## α-nickel(II) sulfide (10-10) (space group P6_3/mmc), 8.8 Å film
r²SCAN results
N(E) within ~0.2 eV of EF: 0.717 states/eV per atom

## Pd2NiAu (110) (space group P4/mmm), 7.9 Å film
r2SCAN+rVV10 results
N(E) within ~0.2 eV of EF: 0.701 states/eV per atom
spin polarization near EF: -63.62 %
largest single-site spin moment (m_max): 1.286 μB